HSEsol gives neutral v_Se (next to 2 Pt and 1 Te) in a sheet of PtTeSe₄ (36-site supercell) (remark: doubtful) an electron affinity χ of 4.93 eV. HISS predicts that HgIn₄As₄Se(11-20) (R3m, no. 160) (8.6 Å slab) has an electron affinity χ of 3.97 eV. DFT-r2SCAN predicts that a two-dimensional (2D) nanosheet of NaTaOCl₄ has an electron affinity χ of 4.93 eV. r2SCAN+D3(BJ)-ATM gives neutral S_Ga (next to 1 Ga, 2 S and 1 Se) in a sheet of Ga₂SeS (32-site supercell) (remark: doubtful) an electron affinity χ of 5.21 eV. DFT-HSE06 predicts that Ag₂CdGeS₄(100) (I-42m, no. 121) (8.4 Å slab) has an electron affinity χ of 5.16 eV. DFT-HSE06 gives the (100) surface of Ba4As2O (I4mm) (10.1 Å film) an electron affinity χ of 1.34 eV. DFT (LDA) predicts that ZnAs₂(001) (P4₃2₁2, no. 96) (9.7 Å slab) has an electron affinity χ of 3.92 eV. DFT-PBEsol gives MgCuAs(11-20) (P3m1, no. 156) (6.2 Å slab) an electron affinity χ of 4.30 eV.